First-principles data

(CH3)3CNH2* + O* -> (CH3)3CNH* + OH* on Mo (110)
functional: harmonic transition-state theory on r²SCAN+rVV10//rev-vdW-DF2
remark: the same calculation in rev-vdW-DF2 missed its lab check on barriers; a lower minimum lies just before the saddle
common logarithm of the rate constant of the forward reaction in s⁻¹ per site, at 200 °C and unit coverages: 3.6
common logarithm of the rate constant of the forward reaction in s⁻¹ per site, at 300 °C and unit coverages: 5.1
common logarithm of the rate constant of the forward reaction in s⁻¹ per site, at 400 °C and unit coverages: 6.2

*BHOC(CF3)(CHC(CF3)(O)) dissociation to *hfac + *BH on Ru(0001), hfac: hexafluoroacetylacetonate
functional: harmonic transition-state theory on rev-vdW-DF2
remark: this method missed its lab check on barriers
decadic logarithm of the forward rate coefficient in s⁻¹ at 200 °C: 1.0
decadic logarithm of the forward rate coefficient in s⁻¹ at 300 °C: 3.1
decadic logarithm of the forward rate coefficient in s⁻¹ at 400 °C: 4.5
log10(k_rev/s⁻¹) at 300 °C, per site at unit coverages: 7.4